First-principles data

Within HSE, a Hf-on-Zr substitution adjacent to an Al-on-Zr substitution in monoclinic ZrO2 is found to have a transition level ε(0/1-) measured from the VBM of 0.90 eV and a transition level ε(0/1-) measured down from the CBM of 4.31 eV.